Computed values

crystal & functional & remark & added surface stress [N/m] \\
\hline
2:1 NC:As mixed monolayer on the carbon face of cubic (3C) SiC(111) & GGA-PBEsol & counted from the hydrogen-terminated face & -6.13 \\
mixed 1:1:1 As:F:Sb monolayer on Ge(111) (full coverage, ε = +3%) & GGA-PBEsol & counted from the hydrogen-terminated face & 0.223 \\